Calculated properties

## Sr2GeSe4 (space group Ama2)
r²SCAN results
E$_f$: -1.51 eV/atom

## monoclinic Ca$_4$Al$_2$Si$_2$O$_{11}$ (space group #5)
r²SCAN results
E$_f$: -3.29 eV/atom

## orthorhombic BaVOF$_4$ (space group #43)
r2SCAN+U results
E$_f$: -3.49 eV/atom

## PH4Br (space group P4/nmm)
r2SCAN+rVV10 results
E$_f$: -0.23 eV/atom
experiment: formation enthalpy -128 kJ/mol

## Sm2Fe17N3 (space group R-3m)
r²SCAN results
E$_f$: -0.26 eV/atom

## orthorhombic MnFeNb$_4$O$_{12}$ (space group #18)
r2SCAN+U results
E$_f$: -2.79 eV/atom

## orthorhombic LaCoSb$_3$ (space group #57)
r²SCAN results
E$_f$: -0.63 eV/atom

## cubic barium iodide (space group #225)
r²SCAN results
E$_f$: -2.08 eV/atom
experiment: BaI2 (Pnma): formation enthalpy -605 kJ/mol (298 K)

## orthorhombic Ti$_3$GeO$_8$ (space group #21)
r2SCANh results
E$_f$: -2.95 eV/atom

## tetragonal Y$_2$SiTe (space group #141)
r²SCAN results
E$_f$: -1.25 eV/atom

## Li(NH3)BH4 (space group Pnma)
r2SCAN+rVV10 results
E$_f$: -0.39 eV/atom

## trigonal FeRh$_5$Al$_6$ (space group #164)
r²SCAN results
E$_f$: -1.01 eV/atom

## monoclinic CuV$_6$O$_{15}$ (space group #8)
r2SCAN+U results
E$_f$: -2.20 eV/atom

## tetragonal dichromium boride
r²SCAN results
E$_f$: -0.22 eV/atom

## spinel Ni$_2$CoO$_4$ (space group #227)
r²SCAN results
E$_f$: -1.23 eV/atom

## rhombohedral BiFeO3 (space group R3c)
r2SCAN+U results
E$_f$: -1.53 eV/atom